{"compound": "polar orthorhombic hafnium oxide", "space_group": "Pca2₁, No. 29", "system": "N_O-Al_Hf, charge +1, at a 3-fold site of O, C1 symmetry, atom: the defect's Al, with 4 O and 1 N as neighbours", "method": "DFT-r2SCAN", "largest eigenvalue of the on-site force-constant matrix (all other atoms held fixed) [eV/Å²]": 28.2, "on-site force constant along the intermediate principal axis (all other atoms fixed) [eV/Å²]": 17.4, "lowest eigenvalue of the single-atom Hessian (all other atoms frozen) [eV/Å²]": 9.10}